DFT results

Formula & Space group & Theory & Lattice thermal conductivity at room temperature from the Slack model [W/(m K)] \\
\hline
LuOF (lutetium oxyfluoride) & F$\bar{4}$3m, no. 216 & Slack's formula on r²SCAN's elastic constants & 17.6 \\